First-principles data

silver gallium diselenide (AgGaSe2) (P-4m2) by r²SCAN+rVV10 -> density 5.70 g/cm³, energy above competing phases 35 meV/atom, cohesive energy 3.38 eV/atom [experimental value: AgGaSe2 (I-42d): cohesive energy = 3.651 eV per atom (mass spectrometry); AgGaSe2 (chalcopyrite, I-42d): density = 5.84 g/cm³ (X-ray)]